Relaxed structures from a DFT study of atomic I adsorbed on Co/Si-terminated CoSi(100) precovered with 3.2 Me-amd per nm²

They can include metastable forms and reference structures, such as a clean host or a free molecule. Learned potentials proposed many of the starting structures, and made any amorphous part.

A slab (C20Co64H45IN10Si64), relaxed in rev-vdW-DF2 with the first 64 atoms held:
204
Lattice="12.4992 0 0 0 12.4992 0 0 0 25" pbc="T T F"
Co 0 2.219 6
Co 6.25 2.219 6
Co 3.125 5.344 6
Co 9.374 5.344 6
Co 0 8.469 6
Co 6.25 8.469 6
Co 3.125 11.594 6
Co 9.374 11.594 6
Si 0.983 0 6.055
Si 7.232 0 6.055
Si 4.107 3.125 6.055
Si 10.357 3.125 6.055
Si 0.983 6.25 6.055
Si 7.232 6.25 6.055
Si 4.107 9.374 6.055
Si 10.357 9.374 6.055
Si 4.687 0.58 6.874
Si 10.937 0.58 6.874
Co 2.468 1.562 6.929
Co 8.718 1.562 6.929
Si 1.562 3.704 6.874
Si 7.812 3.704 6.874
Co 5.593 4.687 6.929
Co 11.842 4.687 6.929
Si 4.687 6.829 6.874
Si 10.937 6.829 6.874
Co 2.468 7.812 6.929
Co 8.718 7.812 6.929
Si 1.562 9.954 6.874
Si 7.812 9.954 6.874
Co 5.593 10.937 6.929
Co 11.842 10.937 6.929
Co 4.687 2.468 8.21
Co 10.937 2.468 8.21
Co 1.562 5.593 8.21
Co 7.812 5.593 8.21
Co 4.687 8.718 8.21
Co 10.937 8.718 8.21
Co 1.562 11.842 8.21
Co 7.812 11.842 8.21
Si 0.58 1.562 8.264
Si 6.829 1.562 8.264
Si 3.704 4.687 8.264
Si 9.954 4.687 8.264
Si 0.58 7.812 8.264
Si 6.829 7.812 8.264
Si 3.704 10.937 8.264
Si 9.954 10.937 8.264
Co 5.344 0 9.139
Co 11.594 0 9.139
Si 3.125 0.983 9.084
Si 9.374 0.983 9.084
Co 2.219 3.125 9.139
Co 8.469 3.125 9.139
Si 0 4.107 9.084
Si 6.25 4.107 9.084
Co 5.344 6.25 9.139
Co 11.594 6.25 9.139
Si 3.125 7.232 9.084
Si 9.374 7.232 9.084
Co 2.219 9.374 9.139
Co 8.469 9.374 9.139
Si 0 10.357 9.084
Si 6.25 10.357 9.084
Co 0.021 2.23 10.425
Co 6.271 2.23 10.421
Co 3.139 5.332 10.424
Co 9.397 5.343 10.421
Co 0.011 8.467 10.422
Co 6.258 8.466 10.425
Co 3.143 11.606 10.413
Co 9.393 11.605 10.416
Si 7.235 -0.001 10.489
Si 4.112 3.116 10.49
Si 10.363 3.115 10.493
Si 0.982 6.237 10.48
Si 7.241 6.243 10.484
Si 4.11 9.371 10.482
Si 10.357 9.37 10.488
Si 0.984 12.495 10.49
Si 4.705 0.572 11.31
Si 10.962 0.552 11.326
Co 8.738 1.536 11.35
Si 1.596 3.677 11.332
Si 7.853 3.688 11.318
Co 5.608 4.668 11.323
Co 11.844 4.682 11.338
Si 4.707 6.798 11.33
Si 10.952 6.807 11.332
Co 2.481 7.76 11.295
Co 8.734 7.766 11.325
Si 1.559 9.913 11.294
Si 7.802 9.935 11.28
Co 5.601 10.924 11.337
Co 11.853 10.91 11.338
Co 2.481 1.535 11.36
Co 4.722 2.482 12.599
Co 10.968 2.452 12.602
Co 1.598 5.602 12.598
Co 7.869 5.612 12.589
Co 4.715 8.722 12.579
Co 10.964 8.711 12.58
Co 1.601 11.79 12.566
Co 7.847 11.819 12.575
Si 0.604 1.51 12.799
Si 6.862 1.537 12.777
Si 3.7 4.631 12.812
Si 9.957 4.66 12.824
Si 0.571 7.79 12.832
Si 6.817 7.786 12.816
Si 3.736 10.927 12.794
Si 9.987 10.922 12.816
Co 8.434 9.339 13.324
Si 0.086 4.013 13.425
Si 6.371 4.031 13.437
Si 3.213 7.173 13.442
Co 2.245 9.284 13.364
Co 5.403 12.451 13.442
Co 8.496 3.004 13.525
Co 5.34 6.106 13.511
Co 11.654 12.392 13.485
Si 3.195 0.854 13.582
Si 9.435 0.851 13.596
Co 2.225 2.999 13.561
Co 11.587 6.112 13.566
Si 9.486 7.229 13.584
Si 0.087 10.27 13.631
Si 6.29 10.313 13.625
H 7.888 8.748 15.329
H 3.338 11.061 15.295
N 5.658 0.095 15.373
N 2.766 0.568 15.363
N 9.007 0.612 15.393
H 11.307 1.994 15.398
N 9.409 7.325 15.415
N 5.848 10.304 15.431
H 9.564 11.1 15.357
N 11.896 12.487 15.409
H 4.884 2.033 15.526
N 2.46 2.843 15.51
N 8.749 2.891 15.453
N 11.442 6.268 15.489
H 5.537 8.245 15.467
N 12.362 10.226 15.477
H 8.723 4.966 15.594
H 0.377 8.216 15.561
H 6.616 1.945 15.693
H 0.936 5.77 15.667
H 2.699 4.901 15.762
C 5.688 1.426 15.96
C 2.841 11.758 15.982
C 9.061 11.807 16.031
C 11.819 1.29 16.066
C 2.573 1.668 16.114
C 8.827 1.741 16.107
I 5.697 5.541 16.069
C 10.412 6.781 16.133
C 8.468 8.199 16.097
C 5.405 9.106 16.128
C 12.159 11.406 16.123
C 5.793 11.499 16.089
H 0.326 1.698 16.237
C 8.925 4.103 16.233
C 0.322 9.073 16.24
H 1.842 11.354 16.174
H 8.058 11.406 16.22
C 0.026 5.706 16.268
C 2.593 4.005 16.38
H 4.326 9.154 16.372
H 12.339 4.636 16.482
H 9.967 4.165 16.601
H 7.744 7.635 16.707
H 8.985 8.951 16.719
H 1.331 9.227 16.671
H 3.408 11.775 16.921
H 11.284 1.265 17.026
H 3.498 3.937 17
H 9.627 11.827 16.974
H 5.583 1.435 17.056
H 1.728 4.128 17.052
H 8.242 4.168 17.096
H 12.131 8.821 17.059
H 5.961 8.912 17.06
H 0.208 6.235 17.219
C 2.531 1.56 17.62
C 8.716 1.714 17.611
C 10.273 6.758 17.636
C 12.228 11.394 17.633
C 5.892 11.455 17.598
H 2.167 0.58 17.944
H 7.845 2.305 17.931
H 9.219 6.609 17.907
H 6.744 10.829 17.904
H 8.605 0.699 18.003
H 3.537 1.708 18.049
H 11.416 10.768 18.041
H 0.672 10.952 17.987
H 4.994 10.995 18.038
H 6.021 12.446 18.043
H 9.601 2.173 18.082
H 1.879 2.328 18.053
H 10.858 5.95 18.086
H 10.597 7.707 18.095
H 12.14 12.394 18.066

A slab (C20Co64H45IN10Si64), relaxed in rev-vdW-DF2 with the first 64 atoms held:
204
Lattice="12.4992 0 0 0 12.4992 0 0 0 25" pbc="T T F"
Co 0 2.219 6
Co 6.25 2.219 6
Co 3.125 5.344 6
Co 9.374 5.344 6
Co 0 8.469 6
Co 6.25 8.469 6
Co 3.125 11.594 6
Co 9.374 11.594 6
Si 0.983 0 6.055
Si 7.232 0 6.055
Si 4.107 3.125 6.055
Si 10.357 3.125 6.055
Si 0.983 6.25 6.055
Si 7.232 6.25 6.055
Si 4.107 9.374 6.055
Si 10.357 9.374 6.055
Si 4.687 0.58 6.874
Si 10.937 0.58 6.874
Co 2.468 1.562 6.929
Co 8.718 1.562 6.929
Si 1.562 3.704 6.874
Si 7.812 3.704 6.874
Co 5.593 4.687 6.929
Co 11.842 4.687 6.929
Si 4.687 6.829 6.874
Si 10.937 6.829 6.874
Co 2.468 7.812 6.929
Co 8.718 7.812 6.929
Si 1.562 9.954 6.874
Si 7.812 9.954 6.874
Co 5.593 10.937 6.929
Co 11.842 10.937 6.929
Co 4.687 2.468 8.21
Co 10.937 2.468 8.21
Co 1.562 5.593 8.21
Co 7.812 5.593 8.21
Co 4.687 8.718 8.21
Co 10.937 8.718 8.21
Co 1.562 11.842 8.21
Co 7.812 11.842 8.21
Si 0.58 1.562 8.264
Si 6.829 1.562 8.264
Si 3.704 4.687 8.264
Si 9.954 4.687 8.264
Si 0.58 7.812 8.264
Si 6.829 7.812 8.264
Si 3.704 10.937 8.264
Si 9.954 10.937 8.264
Co 5.344 0 9.139
Co 11.594 0 9.139
Si 3.125 0.983 9.084
Si 9.374 0.983 9.084
Co 2.219 3.125 9.139
Co 8.469 3.125 9.139
Si 0 4.107 9.084
Si 6.25 4.107 9.084
Co 5.344 6.25 9.139
Co 11.594 6.25 9.139
Si 3.125 7.232 9.084
Si 9.374 7.232 9.084
Co 2.219 9.374 9.139
Co 8.469 9.374 9.139
Si 0 10.357 9.084
Si 6.25 10.357 9.084
Co 0.024 2.224 10.418
Co 6.257 2.218 10.416
Co 3.145 5.346 10.42
Co 9.39 5.355 10.422
Co 0.011 8.472 10.426
Co 6.269 8.476 10.422
Co 3.147 11.598 10.421
Co 9.389 11.592 10.42
Si 0.993 0.006 10.482
Si 4.101 3.109 10.486
Si 10.366 3.12 10.48
Si 0.991 6.247 10.484
Si 7.234 6.262 10.476
Si 4.12 9.369 10.492
Si 10.348 9.359 10.493
Si 7.235 12.478 10.496
Si 4.703 0.548 11.328
Si 10.955 0.559 11.316
Co 8.742 1.515 11.319
Si 1.59 3.671 11.326
Si 7.828 3.696 11.26
Co 5.578 4.683 11.308
Co 11.85 4.684 11.325
Si 4.714 6.801 11.335
Si 10.947 6.8 11.338
Co 2.489 7.774 11.333
Si 1.585 9.948 11.278
Si 7.823 9.917 11.342
Co 11.839 10.933 11.314
Co 2.478 1.533 11.353
Co 8.717 7.777 11.364
Co 5.614 10.908 11.357
Co 4.691 2.45 12.595
Co 10.977 2.461 12.576
Co 1.619 5.59 12.585
Co 7.824 5.592 12.566
Co 4.735 8.693 12.588
Co 10.943 8.679 12.594
Co 1.611 11.849 12.583
Co 7.866 11.836 12.602
Si 0.587 1.483 12.825
Si 6.845 1.522 12.758
Si 3.689 4.613 12.814
Si 9.964 4.692 12.822
Si 0.585 7.757 12.807
Si 3.748 10.931 12.838
Si 9.955 10.902 12.803
Si 6.816 7.752 12.875
Co 8.442 3.077 13.335
Si 0.07 4.025 13.421
Si 6.325 3.983 13.356
Co 2.19 9.339 13.36
Si 0.07 10.239 13.378
Co 2.203 2.973 13.538
Co 11.627 6.13 13.54
Si 3.24 7.192 13.535
Co 8.523 9.259 13.483
Co 11.596 12.337 13.533
Co 5.425 12.416 13.477
Si 9.503 0.941 13.563
Co 5.308 6.025 13.617
Si 9.392 7.107 13.637
Si 6.339 10.28 13.637
Si 3.23 0.869 13.654
H 2.793 9.427 15.142
H 8.184 2.817 15.191
N 5.838 0.058 15.383
N 9.552 1.222 15.395
H 5.556 2.119 15.377
H 8.286 5.009 15.387
N 8.849 6.986 15.401
N 3.151 7.359 15.353
N 8.842 9.265 15.405
N 11.515 0.027 15.457
N 2.853 0.646 15.471
N 2.228 2.862 15.471
H 5.929 8.197 15.545
N 6.06 10.273 15.475
H 3.64 11.226 15.511
H 8.68 11.339 15.534
H 1.899 4.918 15.617
N 4.883 5.868 15.558
H 0.85 11.612 15.589
H 9.864 3.297 15.719
C 9.076 2.533 15.818
C 2.501 8.57 15.823
H 6.329 4.384 15.893
H 1.408 8.469 15.878
C 10.581 0.687 16.103
C 5.844 1.331 16.082
C 2.443 1.746 16.142
C 8.672 5.738 16.109
C 3.932 6.592 16.136
I 12.051 6.634 16.051
C 8.956 8.144 16.088
C 9.106 10.505 16.104
C 6.076 11.473 16.1
C 1.774 4.018 16.224
C 5.937 9.047 16.241
H 10.19 10.661 16.186
C 12.493 11.788 16.239
C 3.186 11.938 16.208
C 5.464 4.819 16.4
H 6.835 1.571 16.499
H 0.698 3.946 16.468
H 9.621 5.361 16.533
H 4.735 4.008 16.579
H 12.101 10.798 16.552
H 2.311 11.456 16.666
H 2.877 8.896 16.807
H 4.993 9.041 16.81
H 5.125 1.348 16.923
H 8.693 2.554 16.855
H 7.934 5.85 16.916
H 6.762 8.889 16.95
H 3.899 12.139 17.016
H 8.685 10.517 17.122
H 0.321 12.333 17.137
H 2.325 4.151 17.17
H 5.809 5.205 17.375
C 10.59 0.836 17.605
C 2.251 1.703 17.64
C 3.685 6.582 17.625
C 9.221 8.138 17.575
C 6.352 11.575 17.58
H 7.217 12.236 17.749
H 10.094 8.769 17.796
H 11.344 1.57 17.936
H 1.297 2.172 17.92
H 2.709 7.022 17.859
H 9.446 7.132 17.939
H 2.264 0.683 18.033
H 9.613 1.17 17.973
H 3.688 5.557 18.016
H 6.568 10.603 18.032
H 8.367 8.538 18.149
H 5.505 12.022 18.125
H 10.823 12.376 18.088
H 3.046 2.272 18.15
H 4.471 7.136 18.164

A slab (C20Co64H45IN10Si64), relaxed in rev-vdW-DF2 with the first 64 atoms held:
204
Lattice="12.4992 0 0 0 12.4992 0 0 0 25" pbc="T T F"
Co 0 2.219 6
Co 6.25 2.219 6
Co 3.125 5.344 6
Co 9.374 5.344 6
Co 0 8.469 6
Co 6.25 8.469 6
Co 3.125 11.594 6
Co 9.374 11.594 6
Si 0.983 0 6.055
Si 7.232 0 6.055
Si 4.107 3.125 6.055
Si 10.357 3.125 6.055
Si 0.983 6.25 6.055
Si 7.232 6.25 6.055
Si 4.107 9.374 6.055
Si 10.357 9.374 6.055
Si 4.687 0.58 6.874
Si 10.937 0.58 6.874
Co 2.468 1.562 6.929
Co 8.718 1.562 6.929
Si 1.562 3.704 6.874
Si 7.812 3.704 6.874
Co 5.593 4.687 6.929
Co 11.842 4.687 6.929
Si 4.687 6.829 6.874
Si 10.937 6.829 6.874
Co 2.468 7.812 6.929
Co 8.718 7.812 6.929
Si 1.562 9.954 6.874
Si 7.812 9.954 6.874
Co 5.593 10.937 6.929
Co 11.842 10.937 6.929
Co 4.687 2.468 8.21
Co 10.937 2.468 8.21
Co 1.562 5.593 8.21
Co 7.812 5.593 8.21
Co 4.687 8.718 8.21
Co 10.937 8.718 8.21
Co 1.562 11.842 8.21
Co 7.812 11.842 8.21
Si 0.58 1.562 8.264
Si 6.829 1.562 8.264
Si 3.704 4.687 8.264
Si 9.954 4.687 8.264
Si 0.58 7.812 8.264
Si 6.829 7.812 8.264
Si 3.704 10.937 8.264
Si 9.954 10.937 8.264
Co 5.344 0 9.139
Co 11.594 0 9.139
Si 3.125 0.983 9.084
Si 9.374 0.983 9.084
Co 2.219 3.125 9.139
Co 8.469 3.125 9.139
Si 0 4.107 9.084
Si 6.25 4.107 9.084
Co 5.344 6.25 9.139
Co 11.594 6.25 9.139
Si 3.125 7.232 9.084
Si 9.374 7.232 9.084
Co 2.219 9.374 9.139
Co 8.469 9.374 9.139
Si 0 10.357 9.084
Si 6.25 10.357 9.084
Co 0.011 2.221 10.423
Co 6.267 2.23 10.422
Co 3.146 5.338 10.415
Co 9.395 5.35 10.42
Co 0.021 8.47 10.418
Co 6.268 8.468 10.423
Co 3.139 11.603 10.423
Co 9.385 11.604 10.426
Si 0.982 0.006 10.492
Si 4.108 3.116 10.5
Si 10.358 3.107 10.499
Si 0.987 6.227 10.479
Si 7.235 6.239 10.484
Si 4.117 9.37 10.486
Si 10.361 9.377 10.47
Si 7.233 12.496 10.501
Si 4.688 0.556 11.299
Si 1.573 3.671 11.319
Si 7.829 3.691 11.319
Co 5.606 4.664 11.348
Co 11.857 4.654 11.35
Si 4.713 6.813 11.321
Si 10.984 6.81 11.305
Co 2.484 7.776 11.274
Co 8.725 7.801 11.311
Si 1.586 9.942 11.286
Si 7.83 9.927 11.331
Co 5.615 10.887 11.327
Co 11.856 10.905 11.32
Si 10.944 0.53 11.35
Co 2.474 1.537 11.357
Co 8.726 1.543 11.363
Co 4.728 2.443 12.592
Co 10.962 2.418 12.592
Co 1.597 5.584 12.582
Co 7.841 5.604 12.592
Co 4.735 8.742 12.597
Co 10.978 8.741 12.57
Co 1.607 11.843 12.589
Co 7.841 11.822 12.597
Si 6.87 1.571 12.836
Si 3.727 4.65 12.783
Si 9.997 4.656 12.789
Si 0.605 7.786 12.783
Si 6.821 7.776 12.804
Si 3.725 10.946 12.839
Si 9.925 10.89 12.817
Si 0.58 1.517 12.852
Co 5.362 12.448 13.347
Si 9.502 7.113 13.372
Si 3.185 7.189 13.401
Co 2.228 9.308 13.387
Co 2.262 3.043 13.46
Co 8.531 3.087 13.463
Co 5.332 6.145 13.521
Co 11.641 6.171 13.496
Co 8.499 9.171 13.545
Si 0.132 10.258 13.453
Co 11.59 12.33 13.495
Si 0.043 4 13.594
Si 6.322 4.024 13.608
Si 6.396 10.298 13.606
Si 3.202 0.918 13.659
Si 9.405 0.922 13.666
H 6.396 1.795 15.374
H 11.334 1.947 15.417
N 2.523 3.194 15.369
N 8.794 3.262 15.391
N 5.943 3.831 15.421
N 12.118 3.883 15.405
H 1.919 5.191 15.365
H 8.178 5.255 15.433
N 12.034 6.179 15.429
N 6.293 10.12 15.438
H 4.737 11.462 15.427
N 2.827 0.912 15.494
N 8.968 0.973 15.467
N 5.43 6.077 15.459
H 12.286 8.261 15.488
N 8.34 9.077 15.47
H 8.646 11.431 15.534
H 5.029 8.112 15.593
H 10.297 8.421 15.633
H 2.53 11.35 15.655
C 11.991 2.577 16.029
C 2.519 4.513 15.984
C 8.821 4.578 16.015
H 3.53 4.93 15.991
H 9.83 5.012 15.988
I 11.743 11.387 15.989
H 0.454 2.053 16.081
C 2.716 2.12 16.109
C 8.945 2.17 16.11
C 5.984 2.533 16.075
C 5.651 4.947 16.12
C 12.107 5.036 16.101
C 12.44 7.391 16.134
C 7.285 9.516 16.127
C 5.227 10.787 16.148
C 4.984 7.226 16.231
C 8.523 12.297 16.189
H 4.976 2.19 16.343
C 9.403 8.459 16.254
C 2.618 12.226 16.313
H 1.022 7.369 16.375
H 7.452 12.391 16.449
H 9.139 7.422 16.547
H 4.461 10.086 16.529
H 3.927 7.103 16.554
H 1.674 12.3 16.868
H 6.612 2.534 16.975
H 11.567 2.643 17.036
H 2.123 4.513 17.008
H 5.597 11.407 16.983
H 3.431 12.059 17.038
H 8.46 4.57 17.056
H 5.594 7.397 17.131
H 11.882 7.559 17.07
H 9.104 12.109 17.107
H 9.653 9.037 17.159
C 9.106 2.148 17.613
C 2.791 2.163 17.619
C 5.579 4.919 17.629
C 12.189 5.043 17.609
C 7.2 9.41 17.63
H 9.878 1.416 17.89
H 0.465 5.744 17.948
H 3.472 1.392 18.003
H 3.14 3.134 17.984
H 9.396 3.125 18.014
H 5.648 3.906 18.034
H 12.421 4.057 18.023
H 4.643 5.371 17.988
H 11.235 5.389 18.043
H 7.577 8.437 17.971
H 6.174 9.527 17.992
H 8.176 1.835 18.116
H 1.799 1.966 18.061
H 6.406 5.514 18.053
H 7.824 10.184 18.108
